Simulation summary

According to DFT (r2SCAN), the (100) surface of MgYAl4 (Immm) (11.2 Å film) has a N(E) within ~0.2 eV of E_F of 0.463 states/eV per atom.
At the PBEsol+DMFT level, a Nb substitutional on Ta (NbTa) in Sr2TaRuO6 (Fm-3m, cubic) (substitution level 1/4) shows a largest long-lived d-shell local moment in the paramagnetic state of 0.857 μ_B and a maximum short-time (τ = 0) d-shell moment of 1.383 μ_B.
At the PET-OMat-S (machine-learned potential) level, a Te substitutional on I (TeI) (site 2 of 2) in K2ScTlI6 (R3, rhombohedral) (substitution level 1/24) shows a substitution energy E_sub of 1.87 eV.
At the DFT (LDA) level, a Cu substitutional on Ni (CuNi) in Sc3Ni2Ga (P4/mmm, tetragonal) (substitution level 1/8) (remark: doubtful: it includes the strain energy of another functional's geometry) shows a substitution energy E_sub of 0.42 eV.
At the r2SCAN+SOC level, a Sn substitutional on Al (SnAl) (8-fold site) in NbRh2Al3 (P4/mmm, tetragonal) (substitution level 1/12) (remark: doubtful: it includes the strain energy of another functional's geometry) shows a substitution energy E_sub of 2.34 eV.
At the hybrid DFT (HSE06) level, a neutral Te vacancy in MgPd5Te (P4/mmm) (28-atom cell) shows a N(E) within ~0.4 eV of E_F of 0.320 states/eV per atom.
According to SevenNet-0 (machine-learned potential), Cs2TlH3F6 (C2/m, monoclinic) has a mean atomic volume of 23.0 Å³ per atom.
At the hybrid DFT (HSE06) level, Y2ScAg3S6 (P31m) shows a mean atomic volume of 22.7 Å³ per atom.
At the DFT (r2SCAN) level, Ti substituting for Sb in SnSb2Te4 (R-3m) (1 in 8) (remark: doubtful: it includes the strain energy of another functional's geometry) shows a substitution energy E_sub of -1.50 eV.
At the DFT (r2SCAN) level, a neutral Sb-on-P antisite (SbP) (site 1 of 2) in Ga7P2Sb5 (Cm, monoclinic) (42-atom simulation cell, with respect to the elemental phases) shows an E_f of 0.06 eV.
According to DFT (r2SCAN), a (101) film of Sc3PdGa2 (t_film ≈ 9 Å, surface ∥ parent {310}_cubic, outermost Ga → Al) has a calculated band-gap energy of 0.00 eV.
At the HSE03 level, the (010) surface of Hf3Zr6N (Cmc21) (8.4 Å film) (remark: doubtful: it includes the strain energy of another functional's geometry) shows an E_surf of 1.88 J m-2.
According to DFT (r2SCAN), the (101) face of BaFe2Si2 (I4/mmm, tetragonal) (slab thickness = 15.2 Å) has a N(E) within ~0.2 eV of E_F of 0.607 states/eV per atom, a degree of spin polarisation around E_F of -5.02 % and a maximum local spin moment of 2.515 μ_B.
At the SCAN+rVV10 level, ZrIrSn (P-62c, hexagonal) shows a N(E) within ~0.4 eV of E_F of 0.335 states/eV per atom.
At the PET-MAD-S 1.6 (machine-learned potential) level, Cu4In4Se5S3 (Imm2, orthorhombic) shows a formation energy of -0.59 eV/atom.
According to HSEsol, the (101) face of Au2ZnAt4 (I-42m, tetragonal) (slab thickness = 17.1 Å) has an electron affinity χ of 4.13 eV.
According to hybrid DFT (HSE06), Y8GaAl2 (P-1, triclinic) has a N(E) within ~0.4 eV of E_F of 0.770 states/eV per atom.
According to HSE12+SOC, the (110) face of TiWCr2N2 (P4mm, tetragonal) (slab thickness = 8.3 Å) has a calculated band-gap energy of 0.00 eV.
According to DFT-PBEsol, a neutral N vacancy (next to 2 Al and 4 Sc) in Sc4AlN5 (I4/m) (30-atom cell) (remark: doubtful) has a total spin magnetic moment of the cell of 0.143 μ_B and a maximum local spin moment of 0.008 μ_B.
According to DFT (r2SCAN), the (001) face of NiCu8 (I4/mmm, tetragonal) (slab thickness = 7.1 Å) has an E_surf of 1.86 J m-2.
At the hybrid DFT (HSE06) level, Sr2HgP2 (Cmc21, orthorhombic) shows a calculated widest band gap in the vicinity of the Fermi level of 1.041 eV and a calculated energy gap between occupied and unoccupied states of 1.041 eV.
At the optB88-vdW level, a Br substitutional on S (BrS) (5-fold site) in BaLaAgS3 (Cmcm, orthorhombic) (substitution level 1/18) (remark: doubtful: it includes the strain energy of another functional's geometry) shows a substitution energy E_sub of 0.68 eV.
According to DFT (r2SCAN), the (110) face of Sc5ZrIn4 (P4/mmm, tetragonal) (slab thickness = 7.0 Å) has a N(E) within ~0.2 eV of E_F of 0.976 states/eV per atom.
At the DD-r2SCANH level, CsNaGeF6 (C2, monoclinic) shows a calculated band-gap energy of 12.49 eV.
According to DFT (r2SCAN), an Ag substitutional on Ru (AgRu) in L12 NbRu3 (substitution level 1/24) has a N(E) within ~0.4 eV of E_F of 0.994 states/eV per atom.
According to r2SCAN+SOC, the (100) face of Sc2Zn2Sn (P4/mbm, tetragonal) (slab thickness = 10.2 Å) (remark: doubtful: it includes the strain energy of another functional's geometry) has an E_surf of 1.30 J m-2.
According to hybrid DFT (HSE06), the (11-20) face of Ba2PI (R-3m, rhombohedral) (slab thickness = 4.7 Å) has an E_surf of 0.42 J m-2.
According to WC, the (11-20) surface of BaVF6 (R-3) (7.4 Å film) has an IP of 5.48 eV.
According to DFT (r2SCAN), La2Co2O5 (C2/c, monoclinic) has a mean atomic volume of 12.9 Å³ per atom.
At the hybrid DFT (HSE06) level, Ru substituting for Rh (site 1 of 2) in Ti2CrRh2CoAl2 (P-4m2) (1 in 8) shows a N(E) within ~0.4 eV of E_F of 0.206 states/eV per atom, a total spin magnetic moment of the cell of 19 μ_B and a maximum local spin moment of 3.455 μ_B.
According to SG4, a Pt substitutional on Pd (PtPd) (6-fold site) in Pd16Se7 (I-43m, cubic) (substitution level 1/32) has a N(E) within ~0.4 eV of E_F of 0.615 states/eV per atom.
At the hybrid DFT (HSE06) level, the (010) surface of ZrAuAl2 (Cmcm) (15.3 Å film) shows a calculated band-gap energy of 0.00 eV.